{"compound": "Mn₄BC", "space_group": "I422, No. 97", "method": "LAK", "remark": "doubtful: it includes the strain energy of another functional's geometry", "energy relative to the composition-weighted average of Mn₂B and Mn₂C in their I4/mcm forms [meV/atom]": 235.1}
{"compound": "Mn₈BC₃", "space_group": "P422, No. 89", "method": "GGA-PBEsol", "remark": "doubtful: the cell and its end members may not have kept one structure", "energy relative to the composition-weighted average of Mn₂B and Mn₂C in their I4/mcm forms [meV/atom]": 10.28}